Calculated properties

Fe4Ni15As (P4/mmm) by r²SCAN → electronic density of states at the Fermi level N(E_F) 0.63 per eV per atom
Pd12Mn3W (P4/mmm) by r²SCAN → resistivity–mean free path product along the worst axis 26.9 ×10⁻¹⁶ Ω m², current spin polarisation P -13 %
K3Al2P3O12 (Pna2_1) by r²SCAN → conduction-band effective mass along c 0.54 m0, electron effective mass along [010] 0.55 m0, m_e*[100] 0.56 m0
ThLiCsBr6 (P-31c) by r2SCAN + spin-orbit coupling → valence-band spin splitting Δ_v 0.00 meV, valence-band spin-splitting strength α_v 0.00 eV Å, conduction-band spin splitting Δ_c 0.00 meV, spin-splitting parameter α of the conduction band 0.00 eV Å
Pd5NbAs (P4/mmm) by r²SCAN → spectral width of the indefinite-permittivity range 0.00 eV, interband ε_2 averaged over 800–2500 nm 36
NiGeS3 (Amm2) by r2SCAN+rVV10 → average volume of nickel atoms by Bader partitioning 14.6 Å3, average volume of germanium atoms by Bader partitioning 13.4 Å3, average volume of sulfur atoms by Bader partitioning 27.7 Å3
GaIn3IrSr (Pmma) by r²SCAN → DOS at E_F with SOC 0.20 per eV per atom
Au2Pd6Hf (C2/m) by r²SCAN → real relative permittivity (n² − k²) at 633 nm -5.2, imaginary part of the dielectric constant at a wavelength of 633 nm 22